crystal; space group; functional; remark; result
Cr2S2Cl; Pnma, No. 62; r2SCAN; -; energy of formation -1.0 eV/atom
K3Na2LiTeO6; Cc, No. 9; r2SCANh; -; calculated band gap 4.0 eV
LaMoBO6; P21, No. 4; PBE; -; "density 4.79 g/cm³; energy above competing phases 11 meV/atom; cohesive energy 6.57 eV/atom"
Na2Cr2CP2; I4/mmm; r2SCAN+rVV10; -; energy of formation -0.3 eV/atom
Pd6TlAl; P4/mmm, No. 123; r2SCAN; -; "density 11.60 g/cm³; energy above competing phases 36 meV/atom; cohesive energy 4.19 eV/atom; states at Fermi level 0.78 per eV per atom"
SrMn6O12F; P1; r2SCAN; the magnetic order is undecided; net moment 0.6 μB/atom
strontium nitride iodide; R-3m, No. 166; HSE06; -; calculated least direct gap 2.84 eV
Ag2HgO2; C2/m, No. 12; r2SCAN+rVV10; -; calculated band gap 0.7 eV